Calculated properties

According to DFT (r2SCAN), the neutral H_i defect in tetragonal Pd14AuBi [P4/mmm] (32-atom cell) has a largest shift of a host atom of 0.028 Å. According to DFT (r2SCAN), the neutral Pt_i defect in tetragonal RhPt2Zn4 [I4/mmm] (28-atom cell) has a largest shift of a host atom of 0.086 Å. At the hybrid DFT (HSE06) level, the neutral Va_O defect (site 1 of 3) in monoclinic InWO4F [C2/m] (42-atom cell) shows a largest shift of a host atom of 0.566 Å. According to DFT (r2SCAN), the neutral Cu_i defect in tetragonal TiV2MoO10 [P4] (28-atom cell) has a largest shift of a host atom of 0.226 Å. According to DFT (r2SCAN), the neutral Ca_i defect in tetragonal CaSc2In9 [P4/mmm] (24-atom cell) has a largest shift of a host atom of 2.571 Å. At the DFT (r2SCAN) level, the neutral Li_i defect in monoclinic ScInN2 [C2/c] (32-atom cell) shows a largest shift of a host atom of 0.303 Å. According to DFT (r2SCAN), a neutral Ir interstitial in Y4Ir7Ge6 [Im-3m] (34-atom cell) has a largest shift of a host atom of 0.444 Å. At the DFT (r2SCAN) level, a neutral In interstitial in BaZnIn [C2/m] (24-atom cell) shows a largest shift of a host atom of 3.279 Å. According to r2SCAN+rVV10, the neutral Pt_i defect in monoclinic PtPd3Se8 [C2/m] (36-atom cell) has a largest shift of a host atom of 2.474 Å. At the hybrid DFT (HSE06) level, the neutral Te_i defect in monoclinic Cd7ZnSe5Te3 [Pm] (32-atom cell) shows a largest shift of a host atom of 1.646 Å. At the DFT (r2SCAN) level, a neutral Li interstitial in InAl3As4 [I212121] (32-atom cell) shows a largest shift of a host atom of 0.095 Å. According to DFT (r2SCAN), the neutral H_i defect in tetragonal CaBi2O6 [P42/mnm] (36-atom cell) has a largest shift of a host atom of 0.414 Å. According to DFT (r2SCAN), a neutral Al interstitial in Al6PAs5 [P-4m2] (48-atom cell) has a largest shift of a host atom of 0.247 Å. At the DFT (r2SCAN) level, the neutral Va_Cu defect (next to 1 Al, 4 Cu and 4 Ti) in tetragonal TiCu2Al [P4mm] (48-atom cell) shows a largest shift of a host atom of 0.186 Å. At the DFT (r2SCAN) level, the neutral Pd_i defect in tetragonal PdAu6 [P4/mmm] (28-atom cell) shows a largest shift of a host atom of 0.050 Å. According to DFT (r2SCAN), the neutral B_i defect in tetragonal Ca3Pd2 [P4/mbm] (30-atom cell) has a largest shift of a host atom of 0.497 Å.